Task: estimate the r2SCAN+rVV10 result for CoIn<sub>3</sub> in P4<sub>2</sub>/mnm.
Answer: density 8.30 g/cm^3, atomisation energy per atom 3.25 eV per atom and electronic DOS g(E<sub>F</sub>) 0.22 per eV per atom

Q: What does DFT-r2SCAN give for BPt<sub>3</sub> in P222<sub>1</sub>?
A: The total magnetic moment per atom is 0.00 μB per atom.

Measurements on SrTiO3 (perovskite, Pm-3m) find an electronic permittivity of 5.2.
Task: estimate the DFT-r2SCAN result for tetragonal SrTiO3 in I4/mcm.
Answer: high-frequency dielectric constant ε<sub>∞</sub> (r2SCAN) 5.63

Q: What does DFT-r2SCAN give for the (100) face of O<sub>3</sub>SrTa in Pnma?
A: The E<sub>surf</sub> is 1.31 J m⁻².